Calculated properties

## monoclinic HfO2(001) slab supported on non-crystalline SiO2, O atom (bonded to 3 Hf at 2.02 to 2.07 Å; 2.3 Å from the defect's centre; 6.0 Å into the monoclinic HfO2 from the interface) at interstitial H (charge -1; 4.5 Å into the monoclinic HfO2 from the interface) in a stack
PBEsol ΔSCF on HSE06 geometries results
remark: atoms' shifts narrowly missed their lab check; one small model of the interface
O 1s CLS vs. the average BE in the defect-free m-HfO2 interior: -0.38 eV
frozen-orbital (initial-state) contribution to the O 1s BE shift relative to the mean line of the defect-free monoclinic HfO2 interior: -0.41 eV
final-state binding-energy shift ΔE_final of O 1s w.r.t. the interior average of pristine monoclinic-phase HfO2: 0.03 eV

## the reactant complex of the gas-phase protolysis Ta(CH3O)2I3 + CH3OH → Ta(CH3O)3I2 + HI, singlet
ωB97X-D3(BJ) results
S − S(separated reactants) at 298 K and 1 bar: -154.3 J/(mol K)
sum of Hirshfeld charges on the atoms of the first reactant: -0.17 e

## EtSH adsorbed on bare amorphous Al2O3, coverage 0.90 per nm², intact
r2SCAN+rVV10 results
remark: one small patch, and a learned potential made the glass; at best metastable, as a reacted form is lower in r2SCAN+rVV10
surface deformation energy: 0.28 eV
adsorbate distortion energy: 0.06 eV
interaction energy of the strained adsorbate and surface in the distortion/interaction analysis: -1.56 eV
dispersion component of the adsorption energy from the nonlocal correlation functional: -0.23 eV

## cubic diamond (C), oxygen substitutional (O_C), net spin 0 μB at charge 0 and 1 μB at charge -1
r2SCAN meta-GGA results
remark: the spin is unsure; may be a broken-symmetry spin state; this method missed its lab check
(0/−) charge transition level above the VBM: 3.56 eV
(0/−) charge transition level below the CBM: 0.80 eV
measured: C60 (Fm-3m): defect level below the conduction band = 0.3 eV (film, for O, acceptor-like recombination centre)

## 3C-SiC, carbon–vacancy complex (C_Si–V_Si), 3C polytype, charge -1, spin 3/2, about Cs symmetry, nucleus: C with 1 C at 1.67 Å and 3 Si at 1.91 to 1.93 Å, 2.55 Å from the atom with the most spin
PBEsol on HSE06 geometries results
isotropic ¹³C hyperfine coupling constant: 15.2 MHz
¹³C anisotropic hyperfine parameter b (A∥ = a + 2b): 1.63 MHz
net unpaired spin inside the atomic Voronoi polyhedron: 0.048 electrons

## Zn on the Al site at the Σ3 (111)[1-10] symmetric tilt grain boundary of CsCl-type NiAl, 1.76 solute atoms per nm²
DFT (PBEsol) results
remark: not checked against measurements; the solute's site lies off the boundary plane
segregation energy from the same sort of site in bulk NiAl (negative if bound) at the most stable site: 0.01 eV

## Pd2Si [P-62m], B trapped at a vacancy of Si, the lowest of the inequivalent Si sites
r2SCAN meta-GGA results
remark: not checked against measurements; includes the vacancy's move to another kind of site
log10 of the vacancy-to-host-atom ratio at which half of the boron is trapped at 100 °C: -21.7
log10 of the vacancy-to-host-atom ratio at which half of the boron is trapped at 400 °C: -12.2
log10 of the vacancy-to-host-atom ratio at which half of the boron is trapped at 800 °C: -7.8

## gaseous SnMe(OH), name: hydroxo(methyl)tin
G0W0@ωB97X-D3(BJ)//ωB97X-D3(BJ) results
remark: not checked against measurements
binding energy of the occupied level numbered 2 from the HOMO, degenerate sets counted once: 11.2 eV
binding energy of the occupied level numbered 3 from the HOMO, degenerate sets counted once: 11.4 eV
binding energy of the occupied level numbered 4 from the HOMO, degenerate sets counted once: 13.6 eV
binding energy of the occupied level numbered 5 from the HOMO, degenerate sets counted once: 13.9 eV
binding energy of the occupied level numbered 6 from the HOMO, degenerate sets counted once: 14.0 eV
binding energy of the occupied level numbered 7 from the HOMO, degenerate sets counted once: 16.4 eV

## the gas-phase ligand exchange Ru(CH2CHCH2)2(cod) + SiH2Cl2 → Ru(CH2CHCH2)(cod)Cl + SiH2ClCH2CHCH2, cod: 1,5-cyclooctadiene
PW6B95-D3(BJ)//ωB97X-D3(BJ) results
remark: not checked against measurements
ΔHr(T = 298 K): 73.0 kJ/mol

## bond-breaking step that turns adsorbed SiH2Cl2 into adsorbed SiH2Cl plus chlorine adatom on Co/Si-terminated CoSi2(110)
harmonic transition-state theory on rev-vdW-DF2 results
remark: this method missed its lab check on barriers; it probably has a faster way to split
decadic logarithm of the forward rate coefficient in s⁻¹ at 200 °C: 7.6
decadic logarithm of the forward rate coefficient in s⁻¹ at 300 °C: 8.4
decadic logarithm of the forward rate coefficient in s⁻¹ at 400 °C: 8.9
300 °C reverse rate constant per site at unit coverages, log10(k/s⁻¹): 0.9
reactive sticking coefficient at 300 °C (log10): -4.2

## hydroxylated hexagonal La2O3(0001), with 10.0 OH per nm², band of the O-H stretch of OH bonded to Hf and La (one mode per cell) at the reacting site after the step O-HfCl3* + H2O → O-HfCl2(OH)* + HCl (earlier: HfCl4 binds at O-H and loses Cl as HCl), 1.2 nm² cell
rev-vdW-DF2 results
remark: such values missed their lab check in r2SCAN+rVV10; one of several forms of this termination; the product may have lower forms
harmonic vibrational wavenumber ν̃: 3687 cm^-1

## B3 AlAs, phosphorus interstitial (P_i), charge -1, no free-carrier scattering, 1e20 defects/cm³
r2SCAN + T-matrix and Boltzmann transport results
remark: this method missed its lab check on dopants that give free carriers; the defect's scattering is probably a little low
kL (T = 200 K): 41.4 W m-1 K-1
kL (T = 400 K): 25.6 W m-1 K-1
kL (T = 600 K): 19.2 W m-1 K-1